Calculated properties

revPBE+D3(BJ) gives Sn2CuAu (P-3m1, no. 164) ((10-10) plane strained biaxially by +3%, remaining dimensions unchanged) a density of states within about 0.2 eV of the Fermi level of 0.342 states/eV per atom, a mean Fermi velocity of 10.96 10⁵ m/s, an energy relative to the unstrained cell of 21.40 meV/atom and a mean in-plane stress, positive in tension of 5.132 GPa.

DFT (PBEsol) gives simple cubic Bi a density of states within about 0.2 eV of the Fermi level of 0.533 states/eV per atom and a mean Fermi velocity of 17.22 10⁵ m/s.